Computed values

r²SCAN+rVV10 predicts that perovskite CaTiO3 with 2 K on the Ca site and 1 O vacancy in 8 formula units (most stable configuration found, stress-free, Pm symmetry) (remark: not checked against measurements) has a computed bandgap energy of 2.73 eV.
PBEsol on r²SCAN geometries gives one impact of a neutral 25 eV Ar atom on hydroxylated monoclinic HfO2(-111), 2.3 terminal and 2.3 bridging OH groups per square nanometre, after 4.6 OH-to-fluorine exchanges per square nanometre (vertical incidence, aimed 0.1 Å from the highest Hf, line passing 1.88 Å from an F at z = +0.6 Å and 0.10 Å from an Hf at z = −0.4 Å (z up from the top), slab 0 K, at the projectile's peak force) (remark: not checked against measurements; one trajectory, not a mean) a potential energy V (zero for the slab at rest with the projectile far away) of 20.00 eV.
r²SCAN ΔSCF gives F on Te's site next to a vacancy of Cd in zinc-blende CdTe (F-43m) (charge -1, atom: F with 2 Cd at 2.21 to 2.22 Å, part of the defect) (remark: such values missed their lab check, which had only other elements) a F 1s core-level shift with respect to F_Te in the +1 charge state of -0.52 eV, a F 1s initial-state CLS vs. F_Te (q = +1) of -0.54 eV and a core-hole screening contribution to the F 1s binding-energy shift with respect to substitutional F_Te with charge +1 of 0.02 eV.
r²SCAN+rVV10 gives the etch step *AlCl + Cl2(g) → *AlCl-Cl + Cl (on 1 Al), where Cl is shared with Al (Cl2 splitting its Cl-Cl bond; once the site has reacted with 1 Cl2) on (10-10) face of AlN with no preadsorbed species (0.93 nm² surface cell) (remark: the product is barely a minimum) a new Al-Cl bond length in the product of 2.48 Å.
transition-state theory on rev-vdW-DF2 on r²SCAN+rVV10 geometries gives one F atom on free-standing monolayer h-BN, 21.8° tilt grain boundary (pentagons and heptagons, B–B bonds) (faces of the relaxed defect differ, and one is labelled the upper face) (remark: not checked against measurements; bonds of the sheet break open; rough, by a factor of ten or more; no tunnelling) a decadic log of the permeation rate constant (s⁻¹) from the landing site, approach from above, 25 °C of -44.0 and a decadic log of the permeation rate constant (s⁻¹) from the landing site, approach from above, 400 °C of -12.6.
DD-PBE0 on HSE06 geometries gives the Mg-vacancy pair (Mg_B–V_N) in BN (F-43m) (charge -1, spin 1/2, about Cs symmetry, nucleus: Mg with 3 N at 1.93 to 1.95 Å, part of the defect, 2.28 Å from the atom with the most spin) a CQ(²⁵Mg) of -12.3 MHz and a net unpaired spin inside the atomic Voronoi polyhedron of 0.083 electrons.
rev-vdW-DF2 predicts that Al(C2H5)3I* → Al(C2H5)3* + I*, Al/Cu-terminated η2-CuAl(001), axes b < c < a (remark: this method puts whole depositions too far uphill) has a ΔrE for separately adsorbed species of -0.35 eV.
r²SCAN+rVV10//rev-vdW-DF2 predicts that the dissociation of Ru(CH3CH(CH2)CH3)Cl3* into RuCl3* and CH3CH(CH2)CH3* on Al/Ru-terminated RuAl(110) (remark: this method puts whole depositions too far uphill; the slab's lower magnetic state isn't used) has a ΔrE for separately adsorbed species of 0.32 eV.
HSE06 on r²SCAN geometries gives an O atom (bonded to 2 In and 1 Ga; 2.86 Å from the defect) at an O vacancy (charge +2; the missing O was bonded to 3 In; nearest metals In at 2.5 Å, In at 2.6 Å, In at 2.9 Å, Ga at 3.1 Å and In at 3.2 Å) in a-InGaO (In:Ga = 3:1) (remark: such values missed their lab check; a learned potential made the glass; includes a lasting rearrangement of the glass) an oxygen-17 quadrupolar coupling C_Q of 6.57 MHz.
optB88-vdW//rev-vdW-DF2 predicts that the reaction RhO(EtCp)* → Rh(EtCp)* + O* on Rh(100) (remark: the same calculation in rev-vdW-DF2 missed its lab check; a bond is so stretched that an adsorbate may be little more than its pieces) has a reaction barrier measured from the adsorbed reactant of 0.36 eV.
harmonic transition-state theory on optB88-vdW//rev-vdW-DF2 predicts that HfF3(ads) → HfF2(ads) + F(ads) on HfN(100) with mixed Hf/N termination (remark: the same calculation in rev-vdW-DF2 missed its lab check on barriers) has a log10 k_fwd (s⁻¹) at 200 °C of 1.7, a log10 k_fwd (s⁻¹) at 300 °C of 3.6, a log10 k_fwd (s⁻¹) at 400 °C of 4.8 and a log10(k_rev/s⁻¹) at 300 °C, per site at unit coverages of 5.4.
r²SCAN on r²SCAN+rVV10 geometries predicts that a C atom (in C2H5Zn; bonded to 2 H, C and Zn) of the adsorbed product of the step O-H* + ZnEt2 → O-ZnEt* + C2H6 on hydroxylated hexagonal La2O3(0001), with 10.0 OH per nm² (coverage 0.83 per nm²) (remark: one of several forms of this termination; the surface is metastable, as it has a lower form; the product may have lower forms) has a Bader charge on C in the ground state of -0.30 e.
hybrid DFT (HSE06) predicts that the In-In pair (In_Sn–In_Sn) in cassiterite (SnO2) (charge +1, spin 3/2, about C1 symmetry, nucleus: O with 2 Sn at 2.16 to 2.17 Å and 1 In at 2.29 Å, 2.93 Å from the atom with the most spin) (remark: a lower, rearranged state exists; a state with opposed spins is lower; the ground state is unsure) has a ¹⁷O A-tensor eigenvalue of smallest magnitude of 26.8 MHz, a ¹⁷O A-tensor eigenvalue of intermediate magnitude of 27.0 MHz, a ¹⁷O principal hyperfine coupling constant (largest in magnitude) of -105 MHz and an A_iso^core(¹⁷O) of 37.8 MHz.
RPBE//r²SCAN+rVV10 gives the reaction Br(g) → Br(surface) on C54-type TiSi2(001), clean and reconstructed, after Br adsorption at 15.3 nm⁻² (1.57 nm² surface cell) (remark: not checked against measurements; a lower structure may exist; a rebuilt layer, which a real surface needn't reach; r2SCAN+rVV10's magnetism here may be an artefact) a mean energy change of the reaction on going from zero to this coverage of -2.22 eV.
HISS + transition-state theory with a kT/h prefactor predicts that near-interface V_O, SiO2 on Si-strained Si0.75Ge0.25(110) (0.1 Å into the Si0.75Ge0.25 from interface 1, total charge +1, reaction: Si-H-Si → Si-Si + H on a nearby anion) (remark: one path at one site in one model; the products have a lower arrangement; not checked against measurements) has a log10 of the ZPE-corrected reverse rate constant in s⁻¹ at 125 °C of -7.3 and a log10 of the ZPE-corrected reverse rate constant in s⁻¹ at 400 °C of 1.2.
r²SCAN + harmonic transition-state theory predicts that interstitial B (B_i) diffusion in Mo2C (Pbcn) (slowest axis ∥ [010]) (remark: not checked against measurements; one saddle of the network is mostly a move of host atoms, with an assumed prefactor; most of the impurity would be trapped at vacancies, so a measured diffusivity would be lower) has a log10 diffusivity (m²/s, T = 100 °C) of -43.6, a log10 diffusivity (m²/s, T = 400 °C) of -26.8, a log10 diffusivity (m²/s, T = 800 °C) of -19.0, an activation energy for diffusion from the Arrhenius slope at 400 °C of 2.79 eV and a log10 of the diffusion pre-exponential factor D0 (m²/s) at 400 °C of -5.9.
HSE06//r²SCAN+rVV10 gives the reaction H(surface) + 1/2 Cl2(g) → Cl(surface) + 1/2 H2(g) on Ge(100) 2×1 with both atoms of every dimer bearing one H, and Cl in place of 3.1 H per nm² (1.28 nm² surface cell) (remark: r2SCAN+rVV10 missed its lab check on metals) a mean energy change of the reaction on going from zero to this coverage of -1.47 eV.
r²SCAN with half a core hole predicts that an O atom (neighbours Ga at 1.78 Å (which has 4 O), Ga at 1.79 Å (4 O)) in a-InGaO (In:Ga = 1:5) (pristine, quenched model 6, 1 eV broadening, energies calibrated against the measured ZnO peak) (remark: such values missed their lab check; a learned potential made the glass) has a rising-edge energy at 0.25 Mb in the O K-edge absorption spectrum of 531.90 eV, a centre of gravity of the oxygen K-edge X-ray absorption spectrum over 528–548 eV of 538.79 eV, a position of the 1st of 3 absorption peaks at the O K edge of 534.9 eV, an O K-edge absorption peak energy (2nd of 3 peaks) of 538.5 eV and an O K-edge absorption peak energy (3rd of 3 peaks) of 543.5 eV.
ωB97M-V//ωB97X-D3(BJ) gives an intermediate of the gas-phase ligand exchange Zr(N(CH3)2)4 + SiH2Cl2 → Zr(N(CH3)2)3Cl + SiH2ClN(CH3)2 (singlet state, old and new bonds both present) (remark: not checked against measurements) a relative enthalpy at 298 K (vs. separated reactants) of -59.7 kJ/mol.
DFT (PBEsol) gives Sn_Ti at the prismatic ⟨a⟩ edge dislocation in Ti (P63/mmc) (1/3⟨11-20⟩(1-100) slip system, line direction ξ = [0001], 1 defect per 9.2 Å of line length) a shortest interatomic distance to Sn in the bulk crystal of 2.88 Å and a Löwdin partial charge of Sn in bulk material of -0.71 e.
HSE06 on r²SCAN geometries gives an In atom (bonded to 4 O; to 5 O without the defect; 2.52 Å from the defect) at an O vacancy (charge +2; the missing O was bonded to 1 In and 3 Zn; nearest metals Zn at 1.9 Å, Zn at 2.3 Å, Zn at 2.4 Å, In at 2.5 Å and In at 3.3 Å) in a-InZnO (In:Zn = 2:1) (remark: such values missed their lab check, which had only other elements; a learned potential made the glass) a quadrupole coupling constant C_Q of ¹¹⁵In of 100 MHz.
r²SCAN+rVV10 with HSE06 band edges + a hydrogenic model with r²SCAN's band mass gives Er on Hf's site in 1T-HfS2 (P-3m1) (in the growth that favours it most, with chemical potentials relative to the elements of -5.71 eV for Er and -5.1 eV for Hf) (remark: the guest's 4f shell is frozen; not checked against measurements) a formation energy in the 0 charge state with the Fermi level at the valence band maximum of 1.44 eV.
hybrid DFT (HSE06) predicts that a pair made of a substitutional P impurity at the Si site and a substitutional vanadium impurity at the Si site in 4H-SiC (4H polytype, charge 0, spin 1, on the quasi-cubic site of Si and the quasi-cubic site of Si, about C1 symmetry, nucleus: V with 4 C at 2.01 to 2.06 Å, part of the defect and with the most spin) (remark: not checked against measurements; the sign means little, as η is near 1) has a ⁵¹V nuclear quadrupole coupling constant (NQCC) of 1.14 MHz and an EFG asymmetry parameter η of 0.99.
DFT (r2SCAN) predicts that an additional rhodium atom in the amorphous Nb2O5 matrix (net charge 0, mean of per-cell minimum-energy sites) (remark: this method missed its lab check; a learned potential made the glass; an electronic state is unsure) has a first-neighbour distance of the Rh atom of 2.08 Å.